Simulation summary

[RPBE//rev-vdW-DF2] reaction Pt(CH3)2(CO)* → Pt(CH3)2* + CO* on Si-terminated PtSi(011) (axes b < a < c): energy barrier for the surface reaction from the adsorbed initial state = 0.37 eV
[rev-vdW-DF2] CHCHC(a) → CCHC(a) + H(a) on the Rh(111) facet (remark: this method missed its lab check): energy barrier for the surface reaction from the adsorbed initial state = 0.75 eV
[optB88-vdW//rev-vdW-DF2] formation of Al(CH3CH(CH2)CH3)* and Cl* from Al(CH3CH(CH2)CH3)Cl* on the RhAl(110) surface terminated by aluminum and rhodium (remark: the same calculation in rev-vdW-DF2 missed its lab check): energy barrier for the surface reaction from the adsorbed initial state = 0.14 eV
[RPBE//rev-vdW-DF2] reaction CH3CH* → CH2CH* + H* on Si-terminated ZrSi2(021) (axes c < a < b): energy barrier for the surface reaction from the adsorbed initial state = 0.66 eV